According to PET-OMAD-S (machine-learned potential), SnSi3 (P-4m2) has a softest optical mode frequency at q = 0 (negative if unstable) of 84.48 cm^-1.
At the PBEsol level, a sheet of GeSe (-1.5% biaxial strain in its plane) shows an avg. NN distance r_NN of 2.512 Å, a vertical height h between the lowest and highest atoms of 2.684 Å, a shortest Ge–X distance (X in the first shell) of 2.512 Å and a distance from germanium to the furthest atom in its first coordination sphere of 2.664 Å.
At the PBEsol level, ordered Ge0.25Si0.75 (P-6m2) (biaxially strained by +0.75% in the (11-20) plane) shows a strain-induced change in total energy of 1.433 meV/atom and a mean in-plane normal stress in the tension-positive convention of 1.486 GPa.
At the LDA level, rock-salt GeC (Fm-3m) (-1.5% biaxial strain in the (001) plane) shows an atomic volume of 10.1 Å3/atom.
At the r2SCAN level, monoclinic potassium hexabromostannate (biaxially strained by -0.5% in the (001) plane) (remark: doubtful) shows a hole effective mass m_h* harmonically averaged over directions of 3.738 m_0.
According to revPBE, HfAl2CaO6 (P4/mmm) has a m_e* of 0.61 m_0.
At the r2SCAN level, GaAl2As3 (Cm) (Cm order with 39% unlike pairs) shows an atomic volume of 22.8 Å3/atom.
According to rev-vdW-DF2, SiTe3S (Cm) (with the lattice vectors of GeTe3S) has a calculated band-gap energy of 0.00 eV.
According to GFN1-xTB (tight binding), ordered MoS0.25Se1.75 (Pm) (uniaxially strained by +2.4% along [100]) (remark: doubtful: it relaxed to a cell whose proportions differ from the given one's by over 8%) has a hole effective mass m_h* harmonically averaged over directions of 1.240 m_0, a strain-induced change in total energy of 4.077 meV/atom and a uniaxial stress (+ tensile, − compressive) of 2.661 GPa.
According to HSE06@PBE, In3B5N8 (Pmm2) has a calculated band-gap energy of 1.53 eV.
According to r2SCAN, ordered Sc0.5In0.5N (R-3m) has an ε(0) of 40.1.
According to LDA, SnGeS2 (P4/mmm) has an E_form of -0.40 eV atom⁻¹.